First-principles data

Q: What does r²SCAN+rVV10 give for Al(100) grown on hexagonal GaN(10-10) (remark: this method failed a lab check: work of separation)?
A: The separation work is 2.08 J/m².